compound, space group, method, result
rock-salt SnAs, Fm-3m, DFT-LDA, DOS near EF (about ±0.2 eV) 0.302 states/eV per atom; avg. Fermi velocity vF 15.41 10⁵ m/s; arithmetic mean of the Voigt and Reuss shear moduli 43.20 GPa; E_VRH 109.0 GPa; C11 172.9 GPa; C12 27.55 GPa
ordered Mg0.25Cd0.5Zn0.25S, "Pm, #6", DFT (PBEsol), wavenumber of the lowest-lying optical phonon at the Brillouin zone centre (negative if imaginary) 41.92 cm^-1; mean high-frequency relative permittivity 5.567; static refractive index n(0) averaged over directions 2.360